Simulation summary

At the HISS level, nitrogen on the oxygen site near the interface of a-HfO2 on a-InGaZn4O7 (5.5 Å from interface 2 in a-HfO2, coordinated by 4 Hf) (remark: one site in one model; shallow levels aren't counted; includes a wider rearrangement of the stack; a more oxidized form may be more stable) shows a stable charge state at the VBM of amorphous InGaZn4O7 of 5 e and a stable charge q with the Fermi energy at the amorphous InGaZn4O7 conduction-band edge of -1 e.